PET-OMat-S (machine-learned potential) run on W2AlInO8 [Cm] (remark: doubtful) finished: G_VRH = 94.36 GPa, E_VRH = 244.2 GPa, maximum zone-centre phonon frequency ω_max of the modelled cell = 793.5 cm⁻¹, enthalpy of mixing ΔH_mix from the C2/m end members WAlO4 and WInO4 = 8.132 meV per atom, ν_H = 0.294, longitudinal wave velocity of the polycrystalline aggregate = 6.505 km s⁻¹
GGA-PBEsol run on MnPd6In [P4/mmm], Pb substituting for In, 1 in 4 finished: DOS within ~0.4 eV of E_F = 0.812 states/eV per atom, spin polarisation in the vicinity of the Fermi level = 9.51 %, total spin magnetic moment of the cell = 16.77 μ_B, maximum site-projected spin moment = 3.830 μ_B